First-principles data

PBEsol+D3(BJ) run on (112̄0) AlBN₂ surface in #156, 7.1 Å thick (remark: doubtful: it includes the strain energy of another functional's geometry) finished: γ_surf = 1.6 J/m^2
PBE+D3 run on (112̄0) CdInAlO₄ surface in #160, 6.7 Å thick (remark: doubtful: it includes the strain energy of another functional's geometry) finished: γ_surf = 1.1 J/m^2
RPBE run on AuGa in Pnma, (010) surface, 5.6 Å film (remark: doubtful: it includes the strain energy of another functional's geometry) finished: γ_surf = 0.6 J/m^2
WC run on TiAu2 in I4/mmm, (001) surface, 8.5 Å film (remark: doubtful: it includes the strain energy of another functional's geometry) finished: γ_surf = 1.9 J/m^2
revPBE run on (100) Co₂ZrSi₂ surface in #139, 5.6 Å thick (remark: doubtful: it includes the strain energy of another functional's geometry) finished: γ_surf = 2.4 J/m^2
PBE+D3(BJ) run on (112̄0) Sn₄C₃Ge surface in #160, 5.7 Å thick (remark: doubtful: it includes the strain energy of another functional's geometry) finished: γ_surf = 0.6 J/m^2
DFT (r2SCAN) run on (110) Cd₃SeS₂ surface in #36, 18.8 Å thick finished: γ_surf = 0.4 J/m^2
revPBE run on (100) bronze-phase TiO₂ surface, 11.7 Å thick finished: γ_surf = 0.6 J/m^2; vs expt.: TiO2 (rutile, P42/mnm): mean surface energy = 2.2 J/m² (surface enthalpy)
DFT (r2SCAN) run on (100) ZrGeO₄ surface in #12, 16.9 Å thick finished: γ_surf = 0.7 J/m^2
MEAM (force field) run on (001) NiCu₄ surface in #12, 5.4 Å thick finished: γ_surf = 1.4 J/m^2
DFT (r2SCAN) run on (101̄0) CoPd surface in #164, 6.8 Å thick (remark: doubtful: it includes the strain energy of another functional's geometry) finished: γ_surf = 1.6 J/m^2
DFT-PBEsol run on (100) FeTeSe surface in #31, 7.4 Å thick (remark: doubtful) finished: γ_surf = 1.2 J/m^2
DFT-PBE run on (0001) WCoAl surface in #151, 4.3 Å thick (remark: doubtful: it includes the strain energy of another functional's geometry) finished: γ_surf = 1.7 J/m^2
DFT-PBEsol run on Ga4AlN5 in I-4, (100) surface, 14.1 Å film finished: γ_surf = 3.5 J/m^2
DFT-PBE run on (100) AgLiS surface in #63, 6.8 Å thick (remark: doubtful: it includes the strain energy of another functional's geometry) finished: γ_surf = 0.4 J/m^2
DFT (r2SCAN) run on (100) NbW₂CN₂ surface in #5, 12.1 Å thick finished: γ_surf = 3.2 J/m^2